DFT results

transition-state theory on rev-vdW-DF2//r2SCAN+rVV10 predicts that MoO2Br2 adsorbed on a full inhibitor layer of acetic acid (bound by AcOH + OH* → C2H3O2* + H2O; 3.4 per nm²), less one molecule per cell, on non-crystalline SiO2 with 4.1 surface OH groups per square nanometer (1.45 nm² cell, gas at 10 Pa) (remark: not checked against measurements; one patch of a glass that a learned potential made; the slab has a lower form; with estimated vibrations) has a base-10 logarithm of the equilibrium fractional coverage of the intact adsorbate at 400 °C, without reactions of -9.0.
transition-state theory on r2SCAN+rVV10 gives hexanethiol adsorbed on W (110), bare (1.13 nm² cell, gas at 10 Pa) a base-10 logarithm of the equilibrium fractional coverage of the intact adsorbate at 250 °C, without reactions of 0.0.
transition-state theory on optB88-vdW//r2SCAN+rVV10 gives H2O adsorbed on a full inhibitor layer of aniline (bound by aniline → C6H6N* + ½ H2; 5.4 per nm²) on Cu (111), bare (1.48 nm² cell, gas at 10 Pa) (remark: r2SCAN+rVV10 missed its lab check on layers' densities and losses; the reference surface relaxed to a lower form) a base-10 logarithm of the equilibrium fractional coverage of the intact adsorbate at 250 °C, without reactions of -12.4.
transition-state theory on rev-vdW-DF2//r2SCAN+rVV10 predicts that pyridine adsorbed on non-crystalline Si3N4 with 4.3 surface NH2 and 4.3 surface NH per square nanometer (1.16 nm² cell, gas at 10 Pa) (remark: not checked against measurements; one patch of a glass that a learned potential made; the slab has a lower form) has a base-10 logarithm of the equilibrium fractional coverage of the intact adsorbate at 250 °C, without reactions of -7.7.
transition-state theory on ωB97M-V//r2SCAN+rVV10 gives Mo(CO)6 adsorbed on a full inhibitor layer of benzotriazole (bound by benzotriazole + OH* → C6H4N3* + H2O; 3.6 per nm²) on non-crystalline Al2O3 with 7.2 surface OH groups per square nanometer (1.11 nm² cell, gas at 10 Pa) (remark: not checked against measurements; one patch of a glass that a learned potential made; the slab has a lower form; with estimated vibrations) a base-10 logarithm of the equilibrium fractional coverage of the intact adsorbate at 250 °C, without reactions of -6.9.
transition-state theory on optB88-vdW//r2SCAN+rVV10 predicts that RuO4 adsorbed on a full inhibitor layer of butylamine (bound by BuNH2 → C4H10N* + ½ H2; 2.5 per nm²), less one molecule per cell, on Ru (0001), bare (1.57 nm² cell, gas at 10 Pa) (remark: not checked against measurements; a better pose may have been missed; the adsorbed precursor has a lower state, perhaps behind a barrier; with estimated vibrations) has a base-10 logarithm of the equilibrium fractional coverage of the intact adsorbate at 250 °C, without reactions of 0.0.
transition-state theory on rev-vdW-DF2//r2SCAN+rVV10 predicts that MoOCl4 adsorbed on TiN(111), with a full layer of O in the places of the next N, and H on one O in three (0.93 nm² cell, gas at 10 Pa) (remark: not checked against measurements; includes a rearrangement of the surface) has a base-10 logarithm of the equilibrium fractional coverage of the intact adsorbate at 250 °C, without reactions of -0.5.
transition-state theory on HSE06-D3(BJ)//r2SCAN+rVV10 predicts that tetrakis(dimethylamido)hafnium adsorbed on a full inhibitor layer of 3-hexyne (bound by hexyne + H* → C6H11*; 2.5 per nm²) on non-crystalline HfO2 with 6.7 surface OH groups per square nanometer (1.19 nm² cell, gas at 10 Pa) (remark: not checked against measurements; one patch of a glass that a learned potential made; with estimated vibrations) has a base-10 logarithm of the equilibrium fractional coverage of the intact adsorbate at 250 °C, without reactions of -8.5.
transition-state theory on rev-vdW-DF2//r2SCAN+rVV10 predicts that Mo(CO)6 adsorbed on a full inhibitor layer of ethanol (bound by EtOH → C2H5O* + ½ H2; 5.9 per nm²), less one molecule per cell, on Mo (110), bare (1.54 nm² cell, gas at 10 Pa) (remark: not checked against measurements; the adsorbed molecule has taken so much charge that it has all but reacted; the inhibitors move aside, over an unknown barrier; the reference layer relaxed to a lower form; with estimated vibrations) has a base-10 logarithm of the equilibrium fractional coverage of the intact adsorbate at 250 °C, without reactions of 0.0.